Simulation summary

orthorhombic AlCrF5 [#65] by r2SCAN+U -> net moment 0.0 μB per atom
trigonal VTcBr6 [#162] by r2SCAN+U+rVV10 -> net moment 0.8 μB per atom
L12 LaTl3, (1 1 0) surface plane by DFT-r2SCAN -> work function 3.6 eV
BaScSb [P4/nmm] by DFT-r2SCAN -> largest atomic moment 0.78 μB, magnetisation 0.23 T, size of the spin polarisation at Fermi level 70 %, lead of parallel spins over the best other order 11 meV per magnetic atom
orthorhombic RbMn4AsSe3 [#38] by DFT-HSE06 -> theoretical band gap 2.3 eV
orthorhombic AgClF [#65] by r2SCANh -> largest atomic moment 0.59 μB, magnetisation 0.19 T, lead of parallel spins over the best other order 6 meV per magnetic atom
Be(BF4)2 [I-42d] by G0W0 from r2SCAN -> theoretical excess of the least direct gap over the band gap by G0W0, before the exciton 0.05 eV
Ag5SbS4 [Cmc21] by DFT-HSE06 -> theoretical least direct gap 1.57 eV [experimental value: band gap 1.6 eV (stephanite)]
tetragonal CrAlSi [#123] by DFT-r2SCAN -> volume 13 Å³ per atom
RbMnFeS3 [C2221] by r2SCAN+rVV10 -> net moment 0.0 μB per atom
cubic ScRuPdAl [#216] by DFT-r2SCAN -> shear modulus 84 GPa, Young's modulus 216 GPa
CsThICl3F [Pnma] by r2SCAN+rVV10 -> theoretical least direct gap 3.63 eV